Calculated properties

Within r²SCAN, Na₃Cr₂PaSe₆ (C2/m) is found to have a local magnetic moment on Cr of 3.49 μ_B and a local magnetic moment on Pa of 0.67 μ_B.
Within r2SCAN+rVV10, K₄VP₂S₉ (Pna2₁) is found to have a local magnetic moment on V of 0.90 μ_B.
Within r2SCAN+rVV10, Ba₃SrAs₃ (P2₁3) is found to have a local magnetic moment on As of 0.04 μ_B.
KNa₂CeBr₆ (R3) was studied in r2SCAN+U, where its local magnetic moment on Ce equals 1.01 μ_B.
Within r2SCAN+U, CoCr2TiO6 (R3) is found to have a local magnetic moment on Co of -2.53 μ_B.
Within r2SCAN+rVV10, EuNb₆Cl₁₈ (R3̄) is found to have a local magnetic moment on Nb of 0.03 μ_B.
Within r²SCAN, VWFe4 (P-3m1) is found to have a local magnetic moment on V of -2.08 μ_B and a local magnetic moment on W of 0.13 μ_B.
MnAgZn₆ (P4/mmm) was studied in r²SCAN, where its local magnetic moment on Mn equals 3.58 μ_B.
Ba₆RhS (R3̄) was studied in r²SCAN, where its local magnetic moment on Rh equals 0.17 μ_B.
Within r²SCAN, NaCe3GeS7 (P63) is found to have a local magnetic moment on Ce of 0.99 μ_B.
Within r²SCAN, LiCu3MnSe4 (P-43m) is found to have a local magnetic moment on Cu of -0.16 μ_B, a local magnetic moment on Mn of 3.64 μ_B and a local magnetic moment on Se of -0.08 μ_B.
Ti₂CBi (R3̄m) was studied in r²SCAN, where its local magnetic moment on Ti equals 0.11 μ_B.